DFT results

Compound, Space group, Theory, Remark, Mixing enthalpy with respect to I41/a PbMoO4 and I41/a SrMoO4 [meV atom⁻¹]
Mo2PbSrO8, I-4, vdW-DF-cx, doubtful: it includes the strain energy of another functional's geometry, -0.315